Rb3Np2PuTe6 (P-31m) was studied in r2SCAN+rVV10, where its calculated band-gap energy equals 0.64 eV.
tetragonal Pd1 Si1 (P4/nmm) was studied in DFT-r2SCAN, where its ε$_2$^inter(3 eV) equals 17 and its ε$_2$^inter(5 eV) equals 8.8.
Within r2SCAN+U, orthorhombic Cr1 F8 Ga1 Na2 (Cmmm) is found to have a m(Cr) of 2.37 μ_B.
(ClF2)(AsF6) (C2/c) was studied in r2SCAN+rVV10, where its stiffness coefficient c$_{46}$ equals -2.2 GPa.
tetragonal Cr2 Li1 N4 Na1 (I$\bar{4}$) was studied in DFT-r2SCAN, where its μ$_{0M}$ equals 0.24 T and its spin polarization at the Fermi level equals 100 %.
Ti6CCl12 (P1) was studied in DFT-HSE06, where its calculated smallest valence-to-conduction band separation at the same k-point equals 2.01 eV.
hexagonal Al3 Au1 Ge2 Mg3 (P$\bar{6}$2m) was studied in DFT-r2SCAN, where its mean atoms-in-molecules (AIM) charge on Mg equals 1.61 e, its mean atoms-in-molecules (AIM) charge on Au equals -3.94 e, its mean atoms-in-molecules (AIM) charge on Al equals 1.55 e and its mean atoms-in-molecules (AIM) charge on Ge equals -2.77 e.
monoclinic Cs1 Hg1 I6 La1 (C2) was studied in r2SCAN+rVV10, where its energy above hull (E$_{hull}$) equals 86 meV per atom, its cohesion energy equals 2.83 eV per atom, its mass per unit volume equals 4.55 g/cm^3 and its SOC-corrected formation energy equals -1.213 eV per atom.
Within DFT-r2SCAN, orthorhombic Fe5 Si1 (Cmmm) is found to have an ε$_2$^inter(3 eV) of 15 and an ε$_2$^inter(5 eV) of 6.9.
Within r2SCAN+rVV10, GaTeF (Pm) is found to have a mean Bader atomic volume of gallium of 15.4 Å^3, a mean Bader atomic volume of tellurium of 36.3 Å^3 and a mean Bader atomic volume of fluorine of 16.5 Å^3.
orthorhombic Ag5 Ge1 (Cmmm) was studied in DFT-r2SCAN, where its Ag–Ag nearest-neighbor distance equals 2.87 Å and its Ag–Ge nearest-neighbor distance equals 2.88 Å.
monoclinic As1 Cu1 Te1 (C2/m) was studied in DFT-r2SCAN, where its reflectance at a wavelength of 450 nm equals 43 %, its reflectance at a wavelength of 550 nm equals 47 %, its reflectance at a wavelength of 633 nm equals 50 % and its reflectance at a wavelength of 650 nm equals 51 %.
Within DFT-r2SCAN, monoclinic Au1 Ca2 Ga2 (C2/m) is found to have a stiffness coefficient c$_{46}$ of 4.8 GPa.
monoclinic Ag1 O3 V1 (P2$_1$/m) was studied in r2SCAN shifted to the HSE06 gap, where its calculated onset–gap separation (E$_{onset}$ − E$_{gap}$) equals 0.47 eV, its threshold energy for direct absorption of 10 per micrometer equals 3.43 eV, its α at 589 nm (direct transitions only) equals 0.00 per μm and its theoretical maximum power conversion efficiency of a 0.5 μm thick solar cell from direct absorption equals 3.9 %.
orthorhombic Am1 Ga2 Se4 (Cccm) was studied in r2SCAN+rVV10, where its calculated smallest valence-to-conduction band separation at the same k-point equals 0.14 eV and its calculated band gap with SOC equals 0.00 eV.
tetragonal Mn5 Nb4 Ta1 (P4/mmm) was studied in DFT-r2SCAN, where its N(E$_F$) equals 0.29 per eV per atom.